1. Ag$_{2}$RhCu [P4mm, no. 99], in the Ir$_{2}$RhCu lattice: DFT (r2SCAN) resistivity times mean free path, ρλ (in the basal plane) 7.258 10⁻¹⁶ Ω m², resistivity times mean free path, ρλ (along c) 15.52 10⁻¹⁶ Ω m²
2. YScZr [P3m1, no. 156]: DFT (r2SCAN) resistivity times mean free path, ρλ (in the basal plane) 12.40 10⁻¹⁶ Ω m², resistivity times mean free path, ρλ (along c) 28.37 10⁻¹⁶ Ω m²
3. rock-salt ZrN [Fm-3m], -2.4% uniaxial strain along [001]: DFT-PBEsol resistivity times mean free path, ρλ (in the basal plane) 6.608 10⁻¹⁶ Ω m², resistivity times mean free path, ρλ (along c) 6.379 10⁻¹⁶ Ω m², energy relative to the unstrained cell 13.23 meV/atom, uniaxial stress, positive in tension -15.40 GPa
4. platinum, +2.25% biaxial strain parallel to (111): DFT (r2SCAN) resistivity times mean free path, ρλ (in the basal plane) 4.173 10⁻¹⁶ Ω m², resistivity times mean free path, ρλ (along c) 3.096 10⁻¹⁶ Ω m², energy relative to the unstrained cell 11.73 meV/atom, mean in-plane stress, positive in tension 5.670 GPa
5. AuGa [P63/mmc]: DFT (r2SCAN) resistivity times mean free path, ρλ (in the basal plane) 9.272 10⁻¹⁶ Ω m², resistivity times mean free path, ρλ (along c) 10.35 10⁻¹⁶ Ω m²
6. bcc tantalum metal, -1% uniaxial strain parallel to [001]: LAK resistivity times mean free path, ρλ (in the basal plane) 4.912 10⁻¹⁶ Ω m², resistivity times mean free path, ρλ (along c) 4.692 10⁻¹⁶ Ω m², energy relative to the unstrained cell 0.717 meV/atom, uniaxial stress, positive in tension -1.207 GPa
7. Zr$_{2}$CO [R$\bar{3}$m, no. 166], at 4 gigapascals: r2SCAN+rVV10 resistivity times mean free path, ρλ (in the basal plane) 9.106 10⁻¹⁶ Ω m², resistivity times mean free path, ρλ (along c) 26.84 10⁻¹⁶ Ω m²
8. zirconium monoarsenide [R3m, no. 160]: DFT-PBEsol resistivity times mean free path, ρλ (in the basal plane) 43.69 10⁻¹⁶ Ω m², resistivity times mean free path, ρλ (along c) 71.19 10⁻¹⁶ Ω m²
9. BaNi$_{3}$Zn$_{2}$ [P6/mmm, no. 191]: DFT-PBEsol resistivity times mean free path, ρλ (in the basal plane) 25.77 10⁻¹⁶ Ω m², resistivity times mean free path, ρλ (along c) 7.991 10⁻¹⁶ Ω m², Poisson's ratio (Hill average) 0.289, longitudinal speed of sound in a polycrystal 4.614 km/s, transverse speed of sound in a polycrystal 2.511 km/s, elastic Debye temperature 332.9 K
10. IrRh$_{2}$ [I4/mmm, no. 139]: DFT (r2SCAN) resistivity times mean free path, ρλ (in the basal plane) 3.698 10⁻¹⁶ Ω m², resistivity times mean free path, ρλ (along c) 4.505 10⁻¹⁶ Ω m²
11. Ta$_{3}$Au [P4/mmm, no. 123]: WC resistivity times mean free path, ρλ (in the basal plane) 9.675 10⁻¹⁶ Ω m², resistivity times mean free path, ρλ (along c) 9.056 10⁻¹⁶ Ω m²
12. La$_{2}$ScAg [P4mm, no. 99]: N12 resistivity times mean free path, ρλ (in the basal plane) 11.84 10⁻¹⁶ Ω m², resistivity times mean free path, ρλ (along c) 14.07 10⁻¹⁶ Ω m²